First-principles data

Task: estimate the rev-vdW-DF2 result for Cu in place of one Al atom 5.7 Å below the Al-terminated NiAl(100) surface.
Answer: height of Cu above the clean surface's top atoms -5.73 Å, displacement of Cu from the lattice site 0.00 Å, distance from Cu to the nearest Ni 2.51 Å, distance from Cu to the nearest Al 2.81 Å, Bader charge of Cu -0.12 e and largest displacement of a host atom 0.06 Å